{"formula": "monoclinic HfO2", "case": "substitutional Ti impurity at the Hf site complexed with the H interstitial, total magnetic moment 0 μB for q = +1 and 1 μB for q = 0, metastable configuration at q = +1", "xc": "HISS + one-dimensional multiphonon theory with HSE06 coupling", "remark": "other routes probably dominate; such values missed their lab check badly, and real capture can be far faster", "electron trapping cross-section at 300 K, direct multiphonon mechanism, trap charge +1 before capture [cm²]": 2.7e-20}
{"formula": "4H-SiC", "sg": "P63mc", "case": "S on C's site next to interstitial C, on the hexagonal site of C, net spin 1 μB at charge +1 and 0 μB at charge 0, in a metastable form at charge 0", "xc": "HISS + one-dimensional multiphonon theory with HSE06 coupling", "remark": "from an extrapolated curve; such values missed their lab check badly, and real capture can be far faster", "direct MPE hole capture cross section at 300 K (initial charge 0) [cm²]": 6.2e-21}